Simulation summary

We ran LDA on vanadium-site tungsten in Bi4V2O11 in P-1 (site fraction 1/4) (remark: doubtful: it includes the strain energy of another functional's geometry) and found that its substitution energy is 2.14 eV.

When FeCo2Pt(110) in P4mm (slab thickness = 3.7 Å) is calculated with r²SCAN, the net moment is 1.86 μB per atom.

When the (110) surface of TiW4 in I4/m (19.9 Å film) is calculated with r²SCAN+rVV10, the density of states within about 0.2 eV of the Fermi level is 0.704 states/eV per atom.

We ran r²SCAN on Y3Pd3Ag2 in P63/mcm and found that its density of states within about 0.4 eV of the Fermi level is 0.575 states/eV per atom.

When Pb substituting for Bi (8-fold site) in Bi3O4Br in P4/mmm (1 in 12) is calculated with GGA-PBEsol, the net spin moment of the cell is 0.999 μB and the largest spin moment on one atom is 0.275 μB.

We ran r²SCAN+SOC on Y6AuAg5 in P2/m and found that its density of states within about 0.4 eV of the Fermi level is 0.653 states/eV per atom.

When Mg3PtAl3Ge2(10-10) in P-62m (slab thickness = 17.5 Å) is calculated with r²SCAN+SOC, the density of states within about 0.2 eV of the Fermi level is 0.227 states/eV per atom.

We ran WC on Zr8N3O2(110) in C2/m (slab thickness = 11.0 Å) and found that its density of states within about 0.2 eV of the Fermi level is 0.656 states/eV per atom.

We ran r²SCAN on Pd8CuIn2(100) in C2/m (slab thickness = 6.7 Å) and found that its surface energy is 1.45 J/m².

We ran GGA-PBEsol on Pd2AsSe(001) in P21/c (slab thickness = 8.5 Å) and found that its surface energy is 0.94 J/m².

We ran HSE on Ca6Cu2N4SO in I4/mmm and found that its computed band gap is 0.00 eV.

When the (100) surface of Ba2CoB2O6 in C2/m (8.3 Å film) is calculated with r²SCAN+rVV10 (remark: not the ground state), the largest spin moment on one atom is 2.626 μB.

We ran HSE06+D3(BJ) on HfZrVTe6 in R3 and found that its largest spin moment on one atom is 1.887 μB.

We ran r²SCAN on magnesium-site cadmium in MgScPt in P31m (site fraction 1/9) and found that its lattice constant a is 7.105 Å, its lattice constant c is 3.901 Å, its mean distance from the doped site to its 4 nearest neighbours is 2.765 Å and its change in volume per atom is 0.259 %.

When titanium-site manganese (next to 8 Ga and 4 Ti) in Ti3Ga5 in Pmmm (site fraction 1/12) is calculated with r²SCAN, the density of states within about 0.4 eV of the Fermi level is 0.467 states/eV per atom, the spin polarisation near the Fermi level is 3.25 %, the net spin moment of the cell is 2.404 μB and the largest spin moment on one atom is 3.620 μB.

When a neutral Li interstitial in Cr2MnZnF8 in C2/m (24-atom cell) is calculated with r²SCAN+rVV10 (remark: not the ground state), the computed gap between filled and empty levels is 0.217 eV.

When tin-site aluminum (12-fold site) in ZrTi6Sn4 in C2/m (site fraction 1/12) is calculated with r²SCAN, the substitution energy is 0.60 eV.

When neutral antisite nickel on the titanium sublattice in Ti2Ni in I4/mcm (24-atom supercell) is calculated with HISS, the density of states within about 0.4 eV of the Fermi level is 0.741 states/eV per atom.

When the (11-20) surface of LaSF in P-6m2 (12.3 Å film) is calculated with HSE, the ionization potential is 5.75 eV.

When the (010) surface of La2AgSi in P21/m (8.8 Å film) is calculated with mBEEF, the work function is 2.87 eV.

We ran GGA-PBEsol on a neutral cobalt vacancy (site 1 of 2) in RuCo2CuAl4 in P4/mmm (32-site supercell, all Δμ = 0 relative to the elemental phases) and found that its defect formation energy is 1.12 eV.

We ran r²SCAN on the neutral helium interstitial in PuCl3 in P63/m (24-atom supercell) (remark: doubtful) and found that its density of states within about 0.4 eV of the Fermi level is 0.751 states/eV per atom and its spin polarisation near the Fermi level is 100 %.

When CaRhAsF(101) in P4/nmm (slab thickness = 10.8 Å) is calculated with GGA-PBEsol, the density of states within about 0.2 eV of the Fermi level is 0.239 states/eV per atom.

We ran r²SCAN on Sc4GaAl3N8 in Cm and found that its lattice constant a is 11.42 Å, its lattice constant b is 3.346 Å and its lattice constant c is 11.43 Å.